{"compound": "amorphous oxide of In and Ga in the atomic ratio 1:5", "system": "O atom (bonded to 3 Ga; to 1 In and 3 Ga without the defect; 3.47 Å from the defect) at interstitial H (charge +1; as a hydroxyl; nearest metals Ga at 2.3 Å, Ga at 2.4 Å, Ga at 2.5 Å, Ga at 2.8 Å and Ga at 3.4 Å)", "method": "HSE06 on r2SCAN geometries", "remark": "such values missed their lab check; a learned potential made the glass; includes a lasting rearrangement of the glass; the sign means little, as η is near 1", "quadrupole coupling C_Q of ¹⁷O [MHz]": 2.26}
{"compound": "the gas-phase ion-pair formation e⁻ + NbO(NH2) → NbO⁺ + NH2⁻ + e⁻", "method": "r2SCAN-D4//ωB97X-D3(BJ)", "remark": "not checked against measurements", "thermochemical threshold energy at 0 K [eV]": 10.49}
{"compound": "amorphous oxide of In and Zn in the atomic ratio 1:3", "system": "Zn atom (with a share of the trapped electrons; neighbours O at 1.98, 1.99 and 2.06 Å; nearest metal Zn at 2.51 Å; 1.91 Å from the defect) at an O vacancy (charge 0; the missing O was bonded to 4 Zn; nearest metals Zn at 1.5 Å, Zn at 1.9 Å, Zn at 2.2 Å, Zn at 2.3 Å and Zn at 3.3 Å)", "method": "DFT (r2SCAN)", "remark": "not checked against measurements; a learned potential made the glass; includes a lasting rearrangement of the glass; with the core hole its sign may differ", "initial-state Zn 1s binding-energy shift (relative to its element's mean in the defect-free film) [eV]": 0.72, "initial-state Zn 1s binding-energy shift (relative to the same atom without the defect) [eV]": 0.84}
{"compound": "product-side complex in the gas-phase protolytic ligand exchange Rh(CH2CHCH2)(CO)2 + HCl → RhCl(CO)2 + CH3CHCH2", "system": "singlet", "method": "ωB97X-D3(BJ)", "H-C distance (bond that the reaction forms) [Å]": 1.10, "H-C Mayer bond order (bond that the reaction forms)": 0.96}
{"compound": "tetragonal ordered Ge0.25Si0.75", "space_group": "P-4m2, no. 115", "system": "P_Ge, an ordered alloy", "method": "DD-RSH-CAM + a hydrogenic model with r2SCAN's band mass", "remark": "this method missed its lab check", "transition level above valence band (+1/0) [eV]": 0.87, "transition level below conduction band (+1/0) [eV]": 0.03}
{"compound": "aqueous C6H8NO6⁻", "system": "singlet, protonated at amine N and carboxyl O; ligand, in any protonation state: nitrilotriacetate", "method": "ωB97M-V/SMD//B3LYP-D4 with no outer waters", "HOMO energy [eV]": -9.906, "LUMO energy (may be a diffuse state) [eV]": 0.890, "continuum solvation energy [kJ/mol]": -372.6, "dipole moment (about the center of mass) [D]": 18.76}
{"compound": "amorphous Si3N4 with 4.3 NH2 and 4.3 NH per nm²", "system": "reaction Ru(tmm)(CO)3 → Ru(tmm)(CO)2* + CO (Ru(tmm)(CO)3 = tricarbonyl(trimethylenemethane)ruthenium) at a full inhibitor layer of butylamine (bound by BuNH2 → C4H11N*; 1.7 per nm²), 1.16 nm² cell", "method": "ωB97M-V//r2SCAN+rVV10", "remark": "not checked against measurements; an unconfirmed saddle; its edge-sharing tetrahedra may be unusually reactive; one patch of a glass that a learned potential made; the reference layer relaxed to a lower form; the slab has a lower form", "transition-state energy (relative to the separated reactants) [eV]": 0.97, "activation barrier (from the adsorbed state) [eV]": 1.84, "shift of the transition-state energy by the inhibitor (inhibited less uninhibited surface, each at its best site) [eV]": 0.12}
{"compound": "gaseous CoOCl", "system": "name: chlorooxocobalt", "method": "B2GP-PLYP-D3(BJ)//ωB97X-D3(BJ)", "remark": "not checked against measurements; the double hybrid and the other functionals disagree", "vertical ionization energy [eV]": 12.07}